Calculated properties

## CuAu-ordered GaAlAs$_{2}$, Bi-on-Al substitution, alloy with an ordered atomic arrangement
HSE06 results
d$_{NN}$(Bi–As) at q = +2: 2.66 angstrom
displacement of Bi from the lattice site in charge state +2: 0.02 angstrom
d$_{NN}$(Bi–As) at q = +1: 2.72 angstrom
displacement of Bi from the lattice site in charge state +1: 0.01 angstrom
d$_{NN}$(Bi–As) at q = 0: 2.77 angstrom
displacement of Bi from the lattice site in charge state 0: 0.06 angstrom

## zinc-blende InAs, Bi-on-In substitution
HSE06 results
d$_{NN}$(Bi–As) at q = +2: 2.72 angstrom
displacement of Bi from the lattice site in charge state +2: 0.04 angstrom